With r2SCAN, we obtain for Sc₃Ta₂Pb₂B₈ (space group P6̄m2) a modulus of rigidity of 109 GPa and a Young's modulus of 260 GPa.

Calculations on Zr2NiSi4SbTe (space group P4mm) with r2SCAN yield a modulus of rigidity of 49 GPa and a Young's modulus of 113 GPa.

With r2SCAN, we obtain for CsHf2Zr2N5 (space group R-3m) a modulus of rigidity of 94 GPa and a Young's modulus of 237 GPa.

With r2SCAN, we obtain for CuGe₂P₃ (space group Cc) a modulus of rigidity of 59 GPa and a Young's modulus of 146 GPa.

With r²SCAN+rVV10, we obtain for RbScTeSe (space group R3m) a modulus of rigidity of 24 GPa and a Young's modulus of 61 GPa.

Calculations on MgNiMn₂O₆ (space group R3̄) with r²SCAN+U yield a modulus of rigidity of 106 GPa and a Young's modulus of 268 GPa.

With r2SCAN, we obtain for Re₅GeB₂ (space group I4/mcm) a modulus of rigidity of 84 GPa and a Young's modulus of 232 GPa.

Calculations on CaPb(BO₃)₂ (space group R3̄) with r2SCAN yield a modulus of rigidity of 54 GPa and a Young's modulus of 139 GPa.

Calculations on HgZnBeTe₃ (space group Pmn2₁) with r²SCAN+rVV10 yield a modulus of rigidity of 24 GPa and a Young's modulus of 62 GPa.

Calculations on In₂IrO₆ (space group P4₂/mnm) with r²SCAN+rVV10 yield a modulus of rigidity of 52 GPa and a Young's modulus of 143 GPa.

With r²SCAN+rVV10, we obtain for CsPaO₃ (space group Pm3̄m) a modulus of rigidity of 74 GPa and a Young's modulus of 191 GPa.

Calculations on RbLa₄As₂Te₃ (space group P6₃/mmc) with r2SCAN yield a modulus of rigidity of 25 GPa and a Young's modulus of 63 GPa.

Calculations on sodium orthotantalate (Na₃TaO₄) (space group I4̄3m) with r2SCAN yield a modulus of rigidity of 53 GPa and a Young's modulus of 129 GPa.

With PBEsol, we obtain for calcium metaborate-I a modulus of rigidity of 38 GPa and a Young's modulus of 97 GPa.

Calculations on cubic double perovskite Ba₂CaOsO₆ with PBEsol yield a modulus of rigidity of 61 GPa and a Young's modulus of 157 GPa.

Calculations on RbNaCa₂I₆ (space group R3̄) with r²SCAN+rVV10 yield a modulus of rigidity of 5 GPa and a Young's modulus of 14 GPa.

Calculations on Ba₃Fe₂O₈ (space group C2/m) with r²SCAN+U yield a modulus of rigidity of 28 GPa and a Young's modulus of 76 GPa.

With r2SCAN, we obtain for Y4Ta3C7 (space group R-3m) a modulus of rigidity of 145 GPa and a Young's modulus of 351 GPa.

Calculations on TiNb2O7 (space group C2/m) with r²SCAN+U yield a modulus of rigidity of 68 GPa and a Young's modulus of 180 GPa.

Calculations on Bi₂SnS₄ (space group R3̄m) with r2SCAN yield a modulus of rigidity of 17 GPa and a Young's modulus of 41 GPa.

Calculations on LiPd₂Sn (space group Fm3̄m) with r2SCAN yield a modulus of rigidity of 29 GPa and a Young's modulus of 80 GPa.

With r2SCAN, we obtain for Tl4Al6SiO13 (space group I-4c2) a modulus of rigidity of 24 GPa and a Young's modulus of 60 GPa.

Calculations on NaZnN (space group I4/mmm) with r²SCAN+rVV10 yield a modulus of rigidity of 20 GPa and a Young's modulus of 52 GPa.

Calculations on GeNbSe (space group P4/nmm) with r²SCAN+rVV10 yield a modulus of rigidity of 40 GPa and a Young's modulus of 99 GPa.